Computed values

SnCuAg₂ (Pmn2₁), biaxially strained by -0.5% in the (001) plane / DFT (r2SCAN) / longest distance from Ag to its first shell of neighbours 3.006 Å / strain normal to the (001) plane 0.660 %
Ag3Au2InSn2 (Pm), -1.6% uniaxial strain along [001] / DFT (r2SCAN) / longest distance from Ag to its first shell of neighbours 3.310 Å / mean transverse strain 0.661 %
Ag₃Au (Cmmm) / DFT (PBE) / longest distance from Ag to its first shell of neighbours 2.939 Å
AlAgTe₂ (Amm2) / PBE+D3(BJ) / longest distance from Ag to its first shell of neighbours 2.949 Å
AgAl (C2/m), biaxially strained by -0.5% in the (100) plane / DFT (PBE) / longest distance from Ag to its first shell of neighbours 3.019 Å / strain normal to the (100) plane 0.840 %
InAgSTe (I2₁2₁2₁), -1.5% uniaxial strain parallel to [010] / DFT (PBEsol) / longest distance from Ag to its first shell of neighbours 2.758 Å / mean transverse strain 0.675 %
Cu₅AgPt₂ (Cmmm), biaxially strained by +0.75% in the (010) plane / DFT (PBEsol) / longest distance from Ag to its first shell of neighbours 2.745 Å / strain normal to the (010) plane -1.064 %
Al₂CuAg (Pmm2), +4.5% uniaxial strain parallel to [001] / DFT (r2SCAN) / longest distance from Ag to its first shell of neighbours 2.960 Å / mean transverse strain -1.397 %
AgBiO2 (C2/m), -1.2% uniaxial strain along [001] / DFT (PBEsol) / longest distance from Ag to its first shell of neighbours 2.041 Å / mean transverse strain 0.366 %
Ag₂S (Cmcm) / DFT (PBEsol) / longest distance from Ag to its first shell of neighbours 2.638 Å
NbAgO₃ (Cmcm), +0.5% uniaxial strain parallel to [001] / DFT (PBEsol) / longest distance from Ag to its first shell of neighbours 2.894 Å / mean transverse strain -0.122 %
Ag₂TaW (Imm2) / DFT (PBEsol) / longest distance from Ag to its first shell of neighbours 3.340 Å